Calculated properties

## InGeTe2 (R-3m), -1.5% biaxial strain in the (0001) plane
PET-OMAD-S (machine-learned potential) results
remark: without LO-TO splitting
highest Γ-point phonon frequency: 154 cm-1

## CdZnIn4O8 (R3m), (0001) plane strained biaxially by +1.6%, remaining dimensions unchanged
HSE06 results
softest optical mode frequency at q = 0 (negative if unstable): 75.55 cm-1

## ZrCoCuZn (F-43m)
HSE06 results
D(E) averaged from about 0.2 eV below to about 0.2 eV above EF: 0.238 states/eV per atom
DOS spin polarization near EF: 38.86 %
Hill-averaged shear modulus GH: 61.35 GPa
polycrystalline Young's modulus (Hill): 157.8 GPa
elastic tensor component C11: 174.1 GPa
elastic tensor component C12: 97.78 GPa

## IrAgCu2 (Pmm2)
HSE06 results
theoretical electronic band gap: 0.0 eV

## Al3PAs2 (Imm2), (001) in-plane biaxial strain of +3%
r2SCAN results
cell volume per atom: 23 A^3/atom

## Rb2TlInO4 (P2/m), (010) in-plane biaxial strain of +1%
r2SCAN0 results
theoretical minimum vertical band gap: 3.598 eV

## Nb5Ga (P2/m)
PET-MAD-S 1.6 (machine-learned potential) results
cell volume per atom: 18 A^3/atom

## NaLi2BrI2 (I4/mmm), under 1 GPa pressure
PBEsol results
theoretical electronic band gap: 4.1 eV